DFT results

[GGA-PBEsol] Al3NP2 in P3m1, ε_biax = -1.6% in the (11-20) plane (remark: without LO-TO splitting): highest zone-center phonon frequency = 688 cm⁻¹
[PET-OMAD-S (machine-learned potential)] LiMgAgSn in F-43m (remark: without LO-TO splitting): highest zone-center phonon frequency = 298 cm⁻¹
[r²SCAN] hcp Zn, P = 4 GPa (remark: without LO-TO splitting): highest zone-center phonon frequency = 154 cm⁻¹ [lab value: Zn (hcp, P63/mmc) at ambient pressure: highest zone-centre phonon = 4.57 THz (80 K, Γ3+ mode)]
[optB88-vdW] B2 RhIn (remark: without LO-TO splitting): highest zone-center phonon frequency = 159 cm⁻¹
[r²SCAN] fluorite-type CoSi2 in Fm-3m, P = 5 GPa (remark: without LO-TO splitting): highest zone-center phonon frequency = 364 cm⁻¹
[GGA-PBEsol] In2AlAs3 in I-4m2 (remark: without LO-TO splitting): highest zone-center phonon frequency = 342 cm⁻¹
[GGA-PBEsol] hcp Hf in P63/mmc, at 2 GPa (remark: without LO-TO splitting): highest zone-center phonon frequency = 111 cm⁻¹
[PET-MAD-S 1.6 (machine-learned potential)] cubic LaH2, ε_biax = -0.5% in the (001) plane (remark: without LO-TO splitting): highest zone-center phonon frequency = 952 cm⁻¹